First-principles data

arsenic triiodide in R-3, -1% uniaxial strain along [1-100] by r2SCAN+D3(BJ) → lattice constant a 7.142 Å, lattice constant c 20.67 Å, density 4.941 g/cm³, mean distance to the nearest neighbour 2.673 Å, shortest distance from As to its first shell of neighbours 2.672 Å, longest distance from As to its first shell of neighbours 3.198 Å; vs observed: unstrained AsI3 (DO5, R-3): a = 7.19, c = 21.38 Å; unstrained AsI3 (hexagonal, R-3): density = 4.73 g/cm³ (298 K)